Calculated properties

| compound | symmetry | case | functional | remark | result |
|---|---|---|---|---|---|
| a-SiO₂ (1 OH per 6 Si, Si₃₆O₇₅H₆ supercell) | - | one HF molecule, at one cell's bottleneck, in a ring of 9 Si and 9 O atoms, centred 2.17 Å from the nearest atom of the undisturbed glass, closest contact H to O 1.73 Å | r2SCAN on r2SCAN+rVV10 geometries | not checked against measurements; the glass is a bond-switching model | barrier to permeation (highest point of the easiest path through the glass, relative to the free gas) -0.01 eV; barrier to diffusion (highest point of the easiest path through the glass, relative to the lowest site) 0.58 eV |
| reaction between adsorbed cyclopentadienyl and an adsorbed oxygen atom on ruthenium (0001) giving cyclo[CCHCHCHCH] and OH (both adsorbed) | - | - | rev-vdW-DF2 | not checked against measurements | reaction energy (each species adsorbed separately) 1.05 eV |
| amorphous InGaZnO4 (cooled at 3 K/ps) | - | O atom (bonded to 1 In, 1 Ga and 2 Zn; 2.56 Å from the defect) at an O vacancy holding one H (charge -1; as H on metal; the missing O was bonded to 1 In, 1 Ga and 1 Zn; nearest metals In at 1.7 Å, Ga at 1.8 Å, Zn at 2.1 Å, Zn at 2.8 Å and Ga at 3.1 Å) | r2SCAN | not checked against measurements; a learned potential made the glass; metals trap two of the electrons, and in HSE06 such forms are almost never as stable as charge +1; without the cell's charged background, about 0.2 eV higher per unit of positive charge; with the core hole its sign may differ | initial-state O 1s binding-energy shift (relative to its element's mean in the defect-free film) 0.19 eV; initial-state O 1s binding-energy shift (relative to the same atom without the defect) -0.10 eV |
| the aqueous equilibrium [Ru(SO4)(H2O)5]⁺ + SO4²⁻ ⇌ [Ru(SO4)2(H2O)4]⁻ + H2O | - | ligand, in any protonation state: sulfate | ωB97M-V/SMD//B3LYP-D4 with 12 explicit outer waters | this method missed its lab check; the method's mean absolute error on like measurements is 1.8 log units; a structure keeps a stray imaginary mode | log10 of the binding constant at 25 °C 4.1; standard Gibbs energy of reaction at 25 °C -23.2 kJ/mol |
| zinc-blende GaAs | F-43m | Ta on Ga's site, neutral, 2 unpaired electrons, 1e20 defects/cm³, 300 K, relaxation-time approximation | r2SCAN + T-matrix and Boltzmann transport | this method missed its lab check; leaves out scattering by the defect's spin or reorientation | phonon frequency (below which 50% of the heat is carried) 1.6 THz; phonon mean free path (below which 50% of the heat is carried) 110 nm |
| Si(110), with one F on each top Si atom | - | etch step (*Si)SiF3 + *Si-F → *Si-*Si + SiF4(g) (SiF4 leaving, with a neighbour's F; once the site has reacted with 2 F2), 1.25 nm² cell | r2SCAN+rVV10 | may include the relief of strain in an etched pit | change in the cell's outward dipole (after the step, with any gaseous product gone, from the surface before the step) 0.10 e Å |
| near-interfacial V_O in an amorphous Al₂O₃/InGa₃Zn₂O₈ bilayer, both layers amorphous | - | 2.8 Å into the amorphous InGa3Zn2O8 from interface 2, at a site bonded to 3 Ga + 1 Zn, Fermi level at the VBM of amorphous InGa3Zn2O8, against O2 molecules | HISS | one site in one model; a lower structure may be missing; not checked against measurements | formation energy (charge +2) -3.40 eV |
| COH adsorbed on the Mo(111) surface | - | - | rev-vdW-DF2 | - | shortest bond from adsorbate C to surface Mo 2.10 Å; shortest bond from adsorbate O to surface Mo 2.33 Å; C-O bond length within the adsorbate 1.43 Å; O-H bond length within the adsorbate 0.99 Å |
| gas-phase reaction ZrCp2Me2 + HF → ZrCpMe2F + CpH | - | - | ωB97M-V//PBE0-D3(BJ) | not checked against measurements | reaction enthalpy at 298 K -9.4 kJ/mol; Gibbs energy of reaction at 298 K and 1 bar -28 kJ/mol; Gibbs energy of reaction at 500 K and 1 bar -39 kJ/mol; Gibbs energy of reaction at 700 K and 1 bar -50 kJ/mol |
| gas-phase dissociative electron attachment e⁻ + Sn(OH)(acac) → Sn(OH) + acac⁻ | - | acac: acetylacetonato | PBE0-D3(BJ)//ωB97X-D3(BJ) | not checked against measurements | thermochemical threshold energy at 0 K 1.15 eV |
| bare C54-TiSi2(001) versus amorphous SiO2 with 4.1 OH per nm² | - | initial uptake of HfCl4 after the inhibitor (dimethylamino)trimethylsilane (100 Pa; a full layer wherever it stays), precursor at 10 Pa | transition-state theory on optB88-vdW//r2SCAN+rVV10 (no better than guessing on published processes) | r2SCAN+rVV10 missed its lab check on sticking probabilities; first steps on ideal surfaces, not a film's selectivity; one patch of a glass that a learned potential made; the slab has a lower form; this approach missed its lab check on selectivity; uptake on SiO2 may be too high; uptake on TiSi2(001) is rough | log10 of the uptake rate on TiSi2(001) over that on SiO2 (150 °C) 12.7; log10 of the uptake rate on TiSi2(001) over that on SiO2 (250 °C) 11.1 |
| H2O2 adsorbed on α-cristobalite SiO2(101) with 4.9 single silanols per nm² | - | coverage 0.61 per nm², intact | HSE06-D3//r2SCAN+rVV10 | the same calculation in r2SCAN+rVV10 missed its lab check | adsorption energy (negative if bound) -0.72 eV |
| amorphous In-Ga-Zn oxide (In:Ga:Zn = 3:2:1) | - | In atom (bonded to 5 O; 2.49 Å from the defect) at interstitial H (charge -1; as H on metal; nearest metals Ga at 1.8 Å, In at 2.0 Å, Zn at 2.4 Å, In at 2.5 Å and Ga at 2.8 Å) | r2SCAN | not checked against measurements; a learned potential made the glass; usually not the lowest form at this charge; includes a lasting rearrangement of the glass; without the cell's charged background, about 0.2 eV higher per unit of positive charge; with the core hole its sign may differ | initial-state In 1s binding-energy shift (relative to its element's mean in the defect-free film) 0.20 eV; initial-state In 1s binding-energy shift (relative to the same atom without the defect) -0.10 eV |
| a-In–Ga–Zn–O with cation ratio In:Ga:Zn = 1:3:6 | - | O atom (bonded to 1 In, 1 Ga and 2 Zn; 3.22 Å from the defect) at an O vacancy holding two H (charge +2; as one H on metal and a hydroxyl; the missing O was bonded to 1 Ga and 3 Zn; nearest metals Ga at 1.8 Å, Zn at 2.1 Å, Zn at 2.3 Å, Zn at 2.8 Å and Zn at 3.3 Å) | r2SCAN | not checked against measurements; a learned potential made the glass; the structure isn't a minimum in HSE06; without the cell's charged background, about 0.2 eV higher per unit of positive charge; with the core hole its sign may differ | initial-state O 1s binding-energy shift (relative to its element's mean in the defect-free film) 0.17 eV; initial-state O 1s binding-energy shift (relative to the same atom without the defect) 0.22 eV |
| HF on the bare (101̄0) surface of wurtzite ZnO | - | coverage 0.75 per nm², reacted: split into F (on Zn) and H (on O), 1 F-H bond opened | RPBE-D3//r2SCAN+rVV10 | not checked against measurements | reactive adsorption energy from the gas (negative if exothermic) -1.37 eV |
| amorphous Si₃N₄ film surface with NH₂ and NH site densities of 4.3 and 4.3 nm⁻², respectively | - | Mo(CO)6 adsorbed on a full inhibitor layer of CF3COOH (bound by CF3COOH + NH2* → C2O2F3* + NH3; 3.4 per nm²), less one molecule per cell,, 1.16 nm² cell, gas at 10 Pa | transition-state theory on r2SCAN+rVV10 | not checked against measurements; one patch of a glass that a learned potential made; the slab has a lower form; with estimated vibrations | log10 of the equilibrium fractional coverage by the intact molecule, ignoring reactions (250 °C) -6.7 |